1. AlMe2Cl adsorbed on bare TiN(111), ending in Ti, not dissociated, surface concentration 1.08E14 cm-2: rev-vdW-DF2 (remark: the same calculation in r2SCAN+rVV10 missed its lab check; the program warned about an electronic state; may include a change of the slab's magnetic state; counts from the monomer, though the vapour can be largely dimers; at best metastable, as a reacted form is lower in r2SCAN+rVV10) E$_{ad}$ (negative values indicate attraction to the surface) -2.86 eV
2. clean (110) surface of molybdenum, C atom (in C4H10AlO; bonded to H, O and 2 C) of reacted AlMe2(OiPr) (split into C4H10AlO (on Mo) and CH3 (on Mo)), surface coverage 0.89 nm⁻²: r2SCAN ΔSCF on r2SCAN+rVV10 geometries (remark: its lab check passed, but had no case like this; other products may be lower) C 1s binding energy (referenced to the Fermi level, calibrated to one measured line) 286.73 eV
3. non-crystalline Al$_2$O$_3$, reaction Al-O + CH3OH → Al-OCH3 + H-O of one molecule with one Al-O bond, attack at the Al of one AlO5 unit, on a typical 1.91 Å bond whose leaving O is shared by 4 Al at 91°, 92° and 156° to it: transition-state theory on r2SCAN+rVV10 (remark: not checked against measurements; a learned potential made the glass; other bonds change too; may be several orders of magnitude too high; the search is unsure in glasses with a metal; the attacked bond doesn't fully break; no tunnelling or back reaction) decadic logarithm of the rate coefficient in s⁻¹ for a molecule in the site neighbouring the bond at 25 °C -10.9
4. a-InGaZnO (In:Ga:Zn = 3:2:1), Ga atom (bonded to 4 O; 2.78 Å from the defect) at interstitial H (charge -1; as a hydroxyl; nearest metals Ga at 2.4 Å, Zn at 2.6 Å, In at 2.7 Å, Ga at 2.8 Å and In at 2.9 Å): LAK on r2SCAN geometries (remark: such values missed their lab check; a learned potential made the glass; it may ionize in a larger cell; metals trap two of the electrons, and in HSE06 such forms are almost never as stable as charge +1) NQCC C_Q for Ga-71 -17.0 MHz